Computed values

According to r2SCAN+U, Pd2NiNa2O6 (C2/m) has a DOS effective mass md* of the conduction band of 3.7 m_0, a CB effective density of states at 300 K of 1.8e+20 per cm³, an E(next same-spin CB) − E(lowest CB) of 0.04 eV, a hole mass of 11 m_0, a density of states effective mass of holes of 12 m_0 and an effective density of states for holes at T = 300 K of 1e+21 per cm³.
According to r2SCAN, CaLuAl3O7 (P21) has a DOS effective mass md* of the conduction band of 0.45 m_0, a CB effective density of states at 300 K of 7.7e+18 per cm³, an energy separation between the two lowest conduction bands of 1.48 eV, a hole mass of 8.3 m_0, a density of states effective mass of holes of 9.4 m_0 and an effective density of states for holes at T = 300 K of 7.3e+20 per cm³.
At the r2SCAN+rVV10 level, InKP2S7 (C2) shows a DOS effective mass md* of the conduction band of 3.2 m_0, a CB effective density of states at 300 K of 1.4e+20 per cm³, an energy separation between the two lowest conduction bands of 0.42 eV, a hole mass of 1.7 m_0, a density of states effective mass of holes of 3.4 m_0 and an effective density of states for holes at T = 300 K of 1.5e+20 per cm³.
According to r2SCAN+rVV10, C5H7ClN2O3S (P21/c) has a DOS effective mass md* of the conduction band of 9.3 m_0, a CB effective density of states at 300 K of 7.1e+20 per cm³, an energy separation between the two lowest conduction bands of 0.00 eV, a hole mass of 28 m_0, a density of states effective mass of holes of 15 m_0 and an effective density of states for holes at T = 300 K of 1.4e+21 per cm³.
At the r2SCAN level, Sr5Ge2N6 (C2/c) shows a DOS effective mass md* of the conduction band of 0.30 m_0, a CB effective density of states at 300 K of 4.2e+18 per cm³, an energy separation between the two lowest conduction bands of 0.91 eV, a hole mass of 1.9 m_0, a density of states effective mass of holes of 2.8 m_0 and an effective density of states for holes at T = 300 K of 1.2e+20 per cm³.
At the r2SCAN level, Np2CuLi3Se6 (C2/m) shows a DOS effective mass md* of the conduction band of 28 m_0, a CB effective density of states at 300 K of 3.7e+21 per cm³, an E(next same-spin CB) − E(lowest CB) of 0.00 eV, a hole mass of 3.2 m_0, a density of states effective mass of holes of 4.9 m_0 and an effective density of states for holes at T = 300 K of 2.7e+20 per cm³.
According to r2SCAN+rVV10, C14H18O3 (P1) has a DOS effective mass md* of the conduction band of 7.5 m_0, a CB effective density of states at 300 K of 5.2e+20 per cm³, an energy separation between the two lowest conduction bands of 0.10 eV, a hole mass of 42 m_0, a density of states effective mass of holes of 16 m_0 and an effective density of states for holes at T = 300 K of 1.5e+21 per cm³.
According to r2SCAN+U+rVV10, Na3VBr6 (C2) has a DOS effective mass md* of the conduction band of 3.5 m_0, a CB effective density of states at 300 K of 1.7e+20 per cm³, an E(next same-spin CB) − E(lowest CB) of 1.24 eV, a spin splitting between the conduction band edges of 1.28 eV, a hole mass of 4.4 m_0 and a density of states effective mass of holes of 3.2 m_0.
According to r2SCAN+rVV10, CePbK2S4 (P2/m) has a DOS effective mass md* of the conduction band of 27 m_0, a CB effective density of states at 300 K of 3.6e+21 per cm³, an energy separation between the two lowest conduction bands of 0.00 eV, a hole mass of 0.96 m_0, a density of states effective mass of holes of 1.2 m_0 and an effective density of states for holes at T = 300 K of 3.3e+19 per cm³.
At the r2SCAN level, AcUPO2 (Cmcm) shows a DOS effective mass md* of the conduction band of 2.1 m_0, a CB effective density of states at 300 K of 7.7e+19 per cm³, an E(next same-spin CB) − E(lowest CB) of 0.00 eV, a hole mass of 0.34 m_0, a density of states effective mass of holes of 1.2 m_0 and an effective density of states for holes at T = 300 K of 3.5e+19 per cm³.
According to r2SCAN, Eu2GeS4 (P21/m) has a DOS effective mass md* of the conduction band of 0.40 m_0, a CB effective density of states at 300 K of 6.3e+18 per cm³, an E(next same-spin CB) − E(lowest CB) of 0.16 eV, a spin splitting between the conduction band edges of 0.34 eV, a density of states effective mass of holes of 19 m_0 and an effective density of states for holes at T = 300 K of 2.1e+21 per cm³.
According to r2SCAN+U, CoMgO3 (P-1) has a DOS effective mass md* of the conduction band of 12 m_0, a CB effective density of states at 300 K of 1e+21 per cm³, an E(next same-spin CB) − E(lowest CB) of 0.30 eV, a hole mass of 3.2 m_0, a density of states effective mass of holes of 5.1 m_0 and an effective density of states for holes at T = 300 K of 2.9e+20 per cm³.